First-principles data

The band of the bend of OH bonded to Hf and Si (one mode per cell) at the reacting site before the step O-HfCl2(OH)* + H2O → O-HfCl(OH)2* + HCl (earlier: HfCl4 binds at O-H and loses Cl as HCl, then H2O replaces the grafted group's Cl with OH, releasing HCl) on α-cristobalite SiO2(101) with 4.9 single silanols per nm² (1.6 nm² cell) was studied in r²SCAN+rVV10 (remark: not checked against measurements), where its infrared band strength per cell for out-of-plane polarisation equals 270 km/mol.